ωB97M-V//r2SCAN+rVV10 predicts that Si2Cl6 adsorption on hydroxylated hexagonal La2O3(0001), OH coverage 10.0 nm⁻² (coverage 0.83 per nm², reacted: split into Si2Cl5 (on O) and Cl (on La), 1 Si-Cl bond opened) (remark: not checked against measurements; one of several forms of this termination; the surface is metastable, as it has a lower form; other products may be lower) has a reaction energy for chemisorption from the gas, with reaction at the surface (negative = exothermic) of -3.26 eV.